Computed values

## Cd4O3(OH)2 [P-3m1]
r2SCAN+D4 results
bulk modulus: 93 GPa

## RuP4 (ruthenium tetraphosphide) [C2221]
DFT-r2SCAN results
bulk modulus: 158 GPa

## ZrNbSi [I4/mmm]
DFT-PBEsol results
bulk modulus: 162 GPa

## TbTe (terbium monotelluride) [Fm-3m]
DFT-PBEsol results
bulk modulus: 71 GPa

## Ca2Al3Ge [R-3m]
r2SCAN+rVV10 results
bulk modulus: 63 GPa

## Pr12Ni6Zn [Im-3]
DFT-r2SCAN results
bulk modulus: 45 GPa

## LiSnF3 [P21/c]
r2SCAN+rVV10 results
bulk modulus: 26 GPa

## Cu2GeTe2Se [Cmc21]
DFT-r2SCAN results
bulk modulus: 58 GPa

## In3O3(BO3) [Cm]
DFT-r2SCAN results
bulk modulus: 146 GPa

## Sc5Pt2Pb [I4/mcm], spin-paired calculation
DFT-r2SCAN results
bulk modulus: 72 GPa

## Y2MgS3 [P-3m1]
DFT-r2SCAN results
bulk modulus: 88 GPa

## Bi5Rh2O12 [C2/m]
DFT-r2SCAN results
bulk modulus: 138 GPa

## HfCl [R-3m]
r2SCAN+D4 results
bulk modulus: 41 GPa

## Mn2TiO4 (manganese orthotitanate) [Imma]
r2SCAN+U results
bulk modulus: 153 GPa

## AgScO2 [P63/mmc]
DFT-r2SCAN results
bulk modulus: 137 GPa

## Sc2V3O8 [Cmc21]
DFT-r2SCAN results
bulk modulus: 170 GPa